Simulation summary

Formula  Symmetry  Case  Functional  Remark  Average outward movement of the atoms coordinating the defect site [Å]  Greatest distance moved by any host atom [Å]
CrCo3  P4/mmm, No. 123  neutral Co_Cr, 32-atom cell  r2SCAN meta-GGA  doubtful  0.024  0.065
TiMo3Te8  P-6m2, No. 187  neutral V_Te (site 1 of 4), 36-atom cell  r2SCAN+rVV10  -  0.463  1.716